First-principles data

* K2SiAs2 in Ibam: r2SCAN+rVV10 density 2.94 g/cm³, energy above competing phases -87 meV/atom, cohesive energy 3.14 eV/atom
* NbMg2N3 in Cc: r²SCAN density 4.82 g/cm³, energy above competing phases 17 meV/atom, cohesive energy 5.26 eV/atom
* AuCa4Sb3 in Cc: r²SCAN net magnetic moment 0.00 μB per atom
* Mn2BaN2 in I4/mmm: r²SCAN net magnetic moment 0.00 μB per atom